Q: What does DFT (PBEsol) give for Ni₅Al₃ with an amorphous structure (melt-quenched, begun with parallel moments) (remark: a learned potential made the glass)?
A: The typical distance from Al to the nearest atom of the same element is 2.67 Å, the representative nearest-Ni distance for Al atoms is 2.34 Å and the typical distance from Ni to the nearest atom of the same element is 2.39 Å.